{"compound": "slab model of the monoclinic HfO2 (-111) surface (P21/c, free-standing, 10 cation layers)", "system": "uncovered surfaces", "method": "r2SCAN+rVV10", "remark": "not checked against measurements", "longitudinal surface stress along the 6.69 Å edge of the surface cell (negative if compressive) [N/m]": 3.99, "surface stress perpendicular to the 6.69 Å cell edge (tensile positive) [N/m]": 2.47, "surface shear stress magnitude along the 6.69 Å cell vector [N/m]": 0.10}